Calculated properties

Si(100)-(2×1), with one H on each dimer atom, then modified (added HCl: 1.7 per nm²), recoil ejection of SiH2 from the surface, kick along the outward normal to the group SiH2 as a whole, which has 2 Si-Si bonds to the surface and whose Si lies 1.82 Å below the highest atom, 1.18 nm² cell at 0 K, one trajectory after a recoil of 6.457 eV by r2SCAN molecular dynamics -> force pulling the SiH2 fragment back toward the surface at 8.46 fs 3.02 eV/Å, force pulling the SiH2 fragment back toward the surface at 18.2 fs 3.57 eV/Å, force pulling the SiH2 fragment back toward the surface at 29.19 fs 3.25 eV/Å, force pulling the SiH2 fragment back toward the surface at 47.46 fs 2.33 eV/Å, force pulling the SiH2 fragment back toward the surface at 83.46 fs 0.51 eV/Å, force pulling the SiH2 fragment back toward the surface at 141.5 fs 0.09 eV/Å